First-principles data

According to PBEsol, cubic Cu6NBr3 [Fm-3m] has a calculated Eg^dir of 0.532 eV. At the PBE level, rhombohedral Li2ZrTeO6 [R3] (-0.8% equibiaxial strain in (0001)) shows an electron band mass of 0.79 mₑ.